DFT results

wurtzite AlN, antisite aluminum on the nitrogen sublattice (AlN), net spin 1 μB at charge +3 and 0 μB at charge +2, in a metastable form at charge +2 | r²SCAN (remark: one charge is never the lowest (negative U)) | configuration-coordinate difference ΔQ between the q = +3 and q = +2 equilibrium geometries 1.75 amu^½ Å | largest single-atom relaxation between charge states +3 and +2 0.17 Å
zinc blende BAs, copper-on-boron substitution, spin magnetic moments of 2 and 1 μB in charge states 0 and -1, respectively | DD-r²SCAN (remark: the spin is unsure) | configuration-coordinate difference ΔQ between the q = 0 and q = -1 equilibrium geometries 1.19 amu^½ Å | largest single-atom relaxation between charge states 0 and -1 0.05 Å
β-Ga2O3, titanium atom occupying a gallium lattice site (TiGa), on the Ga site with 6 O neighbours at a mean 2.00 Å, net spin 0 μB at charge +1 and 1 μB at charge 0 | HISS | configuration-coordinate difference ΔQ between the q = +1 and q = 0 equilibrium geometries 1.58 amu^½ Å | largest single-atom relaxation between charge states +1 and 0 0.13 Å
anatase TiO2 (I41/amd, no. 141), vanadium atom occupying a titanium lattice site, net spin 0 μB at charge +1 and 1 μB at charge 0 | r²SCAN | configuration-coordinate difference ΔQ between the q = +1 and q = 0 equilibrium geometries 1.61 amu^½ Å | largest single-atom relaxation between charge states +1 and 0 0.12 Å
wurtzite GaN (P63mc, no. 186), arsenic-nitrogen pair (As_N–N_i), net spin 1 μB at charge +2 and 0 μB at charge +1 | HISS (remark: it has rearranged away from the named sites; one charge is never the lowest (negative U); the pair isn't bound at some charges) | configuration-coordinate difference ΔQ between the q = +2 and q = +1 equilibrium geometries 1.95 amu^½ Å | largest single-atom relaxation between charge states +2 and +1 0.13 Å
diamond cubic Si (Fd-3m, no. 227), bismuth-platinum pair (BiSi–PtSi), net spin 1 μB at charge 0 and 0 μB at charge -1, in a metastable form at charge -1 | r²SCAN (remark: the spin is unsure) | configuration-coordinate difference ΔQ between the q = 0 and q = -1 equilibrium geometries 1.56 amu^½ Å | largest single-atom relaxation between charge states 0 and -1 0.07 Å
beta-Si3N4, aluminum-carbon pair (AlSi–CSi), net spin 2 μB at charge +1 and 1 μB at charge 0 | HISS (remark: the same atoms are lower as another defect) | configuration-coordinate difference ΔQ between the q = +1 and q = 0 equilibrium geometries 1.63 amu^½ Å | largest single-atom relaxation between charge states +1 and 0 0.33 Å
α-Al2O3, lithium atom occupying an aluminum lattice site (LiAl), net spin 1 μB at charge -1 and 0 μB at charge -2 | r²SCAN (remark: less sure for a partly filled level) | configuration-coordinate difference ΔQ between the q = -1 and q = -2 equilibrium geometries 0.59 amu^½ Å | largest single-atom relaxation between charge states -1 and -2 0.05 Å
zinc-blende ZnTe, germanium atom occupying a zinc lattice site (GeZn), net spin 1 μB at charge +1 and 0 μB at charge 0 | HSE | configuration-coordinate difference ΔQ between the q = +1 and q = 0 equilibrium geometries 3.07 amu^½ Å | largest single-atom relaxation between charge states +1 and 0 0.12 Å
B1 MgO, cobalt atom occupying a magnesium lattice site (CoMg), net spin 2 μB at charge +1 and 3 μB at charge 0, in a metastable form at charge +1 | r²SCAN (remark: a lower electronic state was found) | configuration-coordinate difference ΔQ between the q = +1 and q = 0 equilibrium geometries 1.43 amu^½ Å | largest single-atom relaxation between charge states +1 and 0 0.15 Å
rhombohedral LaAlO3 (R-3c), vacancy of Al, net spin 1 μB at charge 0 and 0 μB at charge -1 | HSE (remark: the same atoms are lower as another defect; one charge is never the lowest (negative U)) | configuration-coordinate difference ΔQ between the q = 0 and q = -1 equilibrium geometries 4.46 amu^½ Å | largest single-atom relaxation between charge states 0 and -1 0.51 Å
zinc-blende SiGe, vacancy-hydrogen pair (V_Ge–H_i), an ordered alloy, net spin 1 μB at charge 0 and 0 μB at charge -1 | HISS (remark: the same atoms are lower as another defect; the spin is unsure) | configuration-coordinate difference ΔQ between the q = 0 and q = -1 equilibrium geometries 5.58 amu^½ Å | largest single-atom relaxation between charge states 0 and -1 0.50 Å
4H-SiC (P63mc, no. 186), sulfur-carbon pair (S_C–C_i), on the quasi-cubic site of C, net spin 1 μB at charge +3 and 0 μB at charge +2, in a metastable form at charge +2 | r²SCAN (remark: the pair isn't bound at some charges) | configuration-coordinate difference ΔQ between the q = +3 and q = +2 equilibrium geometries 2.18 amu^½ Å | largest single-atom relaxation between charge states +3 and +2 0.47 Å
bromellite (BeO), fluorine atom occupying an oxygen lattice site (FO), net spin 0 μB at charge -1 and 1 μB at charge -2 | HSE (remark: one charge is never the lowest (negative U)) | configuration-coordinate difference ΔQ between the q = -1 and q = -2 equilibrium geometries 1.95 amu^½ Å | largest single-atom relaxation between charge states -1 and -2 0.38 Å
tetragonal TiSrO3 (I4/mcm, no. 140), osmium atom occupying a titanium lattice site (OsTi), net spin 2 μB at charge 0 and 1 μB at charge -1 | r²SCAN (remark: depends on the cell's size; may include a distortion of the host itself) | configuration-coordinate difference ΔQ between the q = 0 and q = -1 equilibrium geometries 1.37 amu^½ Å | largest single-atom relaxation between charge states 0 and -1 0.06 Å
InGaZnO4 (P2/m), Sn on Ga's site next to a vacancy of In, with its cations ordered, on the In site with 6 O neighbours at a mean 2.19 Å, net spin 2 μB at charge 0 and 1 μB at charge -1 | HSE (remark: one charge is never the lowest (negative U); the same atoms are lower as another defect) | configuration-coordinate difference ΔQ between the q = 0 and q = -1 equilibrium geometries 2.99 amu^½ Å | largest single-atom relaxation between charge states 0 and -1 0.19 Å
H interstitial (H_i) near the interface, o-HfO2(100) on a-Al2O3, 1.5 Å into the orthorhombic HfO2 from interface 1, bonded to 1 Hf + 1 O at charge +1, bonded to 2 Hf at charge -1 | HSE (remark: one site in one model; this method missed its lab check; includes rebonding) | configuration-coordinate difference ΔQ between the +1 and -1 charge states 11.0 amu^½ Å
HfZrO4 (Pc), Cr on Hf's site, net spin 3 μB at charge -1 and 4 μB at charge -2 | HISS | configuration-coordinate difference ΔQ between the q = -1 and q = -2 equilibrium geometries 2.56 amu^½ Å | largest single-atom relaxation between charge states -1 and -2 0.30 Å
monoclinic HfO2 (P21/c), Nb on Hf's site next to Si on Hf's site, net spin 2 μB at charge -1 and 1 μB at charge -2, in a metastable form at charge -1 | HSE (remark: may be a broken-symmetry spin state) | configuration-coordinate difference ΔQ between the q = -1 and q = -2 equilibrium geometries 1.45 amu^½ Å | largest single-atom relaxation between charge states -1 and -2 0.13 Å
zinc-blende ZnSe, chromium atom occupying a zinc lattice site (CrZn), net spin 3 μB at charge +1 and 4 μB at charge 0 | DD-r²SCAN | configuration-coordinate difference ΔQ between the q = +1 and q = 0 equilibrium geometries 3.28 amu^½ Å | largest single-atom relaxation between charge states +1 and 0 0.17 Å
orthorhombic Si2N2O (Cmc21, no. 36), boron atom occupying a silicon lattice site (BSi), net spin 1 μB at charge 0 and 0 μB at charge -1 | HISS | configuration-coordinate difference ΔQ between the q = 0 and q = -1 equilibrium geometries 1.18 amu^½ Å | largest single-atom relaxation between charge states 0 and -1 0.13 Å
monoclinic ZrO2, nitrogen atom occupying an oxygen lattice site (NO), on the O site with 3 Zr neighbours at a mean 2.09 Å, net spin 0 μB at charge +5 and 1 μB at charge +4 | HSE (remark: it has rearranged away from the named sites) | configuration-coordinate difference ΔQ between the q = +5 and q = +4 equilibrium geometries 2.29 amu^½ Å | largest single-atom relaxation between charge states +5 and +4 0.25 Å
interstitial H near the interface of SiO2 on Si(111), 0.1 Å into the amorphous SiO2 from interface 1, bonded to 2 Si at charge +1, bonded to 1 Si at charge -1 | HSE (remark: one site in one model; this method missed its lab check; includes rebonding) | configuration-coordinate difference ΔQ between the +1 and -1 charge states 5.9 amu^½ Å
normally bonded Si-Si pair near the interface between SiO2 and the (001) face of Si0.75Ge0.25 constrained to the Si in-plane lattice parameter, 1.5 Å into the Si0.75Ge0.25 from interface 1, at a site bonded to 1 O + 3 Si | HSE (remark: one site in one model; one charge is only metastable; this method missed its lab check; includes rebonding) | configuration-coordinate difference ΔQ between the +2 and 0 charge states 9.0 amu^½ Å
H interstitial near the HfO2/GaN(0001) interface, 1.2 Å into the GaN from interface 1, the Ga face, (0001), of GaN against HfO2, bonded to 1 N at charge +1, bonded to 1 Ga + 1 Hf at charge -1 | HSE (remark: one site in one model; its depth differs with its charge; this method missed its lab check; includes rebonding) | configuration-coordinate difference ΔQ between the +1 and -1 charge states 9.1 amu^½ Å
interstitial H near the interfaces of the ZrO2/SiO2/Si(001) structure, 2.1 Å into the amorphous SiO2 from interface 2, the first interface of SiO2 with ZrO2, bonded to 1 O at charge +1, bonded to 1 Zr at charge -1 | HSE (remark: one site in one model; one charge is only metastable; this method missed its lab check; includes rebonding) | configuration-coordinate difference ΔQ between the 0 and -1 charge states 8.2 amu^½ Å
α-quartz SiO2 (P3221, no. 154), carbon-germanium pair (CSi–GeSi), net spin 1 μB at charge +1 and 0 μB at charge 0 | HISS | configuration-coordinate difference ΔQ between the q = +1 and q = 0 equilibrium geometries 6.21 amu^½ Å | largest single-atom relaxation between charge states +1 and 0 0.75 Å
C_i near the interface of nitrided SiO2 with polar-face 4H-SiC, 0.6 Å into the amorphous SiO2 from interface 2, the C face, (000-1), of 4H-SiC against nitrided SiO2, bonded to 1 C + 3 Si at charge +2, bonded to 1 C + 2 Si at charge -4 | HSE (remark: one site in one model; one charge is only metastable; includes a wider rearrangement of the stack; its rebonding leaves an atom further out short of a bond; the defect moves or rebonds away from this site; not converged with the cell's size; this method missed its lab check; includes rebonding) | configuration-coordinate difference ΔQ between the -1 and -3 charge states 15.5 amu^½ Å
cubic GaAs, nitrogen-vacancy pair (NAs–VAs), net spin 0 μB at charge +3 and 1 μB at charge +2 | HSE (remark: one charge is never the lowest (negative U)) | configuration-coordinate difference ΔQ between the q = +3 and q = +2 equilibrium geometries 5.05 amu^½ Å | largest single-atom relaxation between charge states +3 and +2 0.35 Å
bixbyite In2O3 (Ia-3), vacancy of In next to a vacancy of O, on the In site with 6 O neighbours at a mean 2.19 Å, net spin 1 μB at charge +2 and 0 μB at charge +1 | HISS (remark: one charge is never the lowest (negative U)) | configuration-coordinate difference ΔQ between the q = +2 and q = +1 equilibrium geometries 3.41 amu^½ Å | largest single-atom relaxation between charge states +2 and +1 0.14 Å
hexagonal La2O3, cobalt atom occupying a lanthanum lattice site (CoLa), net spin 3 μB at charge -1 and 2 μB at charge -2, in a metastable form at charge -1 | r²SCAN (remark: it has rearranged away from the named sites) | configuration-coordinate difference ΔQ between the q = -1 and q = -2 equilibrium geometries 2.70 amu^½ Å | largest single-atom relaxation between charge states -1 and -2 0.22 Å
ZrSiO4 (I41/amd), La on Zr's site, net spin 2 μB at charge +1 and 1 μB at charge 0 | r²SCAN (remark: less sure for a partly filled level; one charge would lose its carrier to a band; depends on the cell's size) | configuration-coordinate difference ΔQ between the q = +1 and q = 0 equilibrium geometries 0.35 amu^½ Å | largest single-atom relaxation between charge states +1 and 0 0.01 Å